Computed values

Crystal & Symmetry & Case & Method & Remark & Dissociative adsorption barrier of gas-phase NH$_{3}$ (r2SCAN) [eV] \\
\hline
LaNiSn & Pnma, #62 & (101) facet & r2SCAN & on (101), with the saddle 0.27 eV below the gas & 0.00 \\